Computed values

[r2SCAN+rVV10//rev-vdW-DF2] the reaction Ir(EtCp)(cod)* + O* → Ir(cod)* + cyclo[C(CH2CH3)(O)CHCHCHCH]* on Ir(111), cod: 1,5-cyclooctadiene (remark: the same calculation in rev-vdW-DF2 missed its lab check; DFT didn't follow the whole path): Ea relative to separately adsorbed reactants = 0.43 eV
[r2SCAN+rVV10] Ti(OMe)4 adsorbed on bare Si(100), with buckled dimers (p(2×2)), coverage 0.85 per nm², intact: adsorption-induced deformation energy of the surface = 0.75 eV, deformation energy of the adsorbate = 1.87 eV, interaction energy between the distorted adsorbate and distorted surface = -5.44 eV, nonlocal dispersion contribution to the adsorption energy = -0.57 eV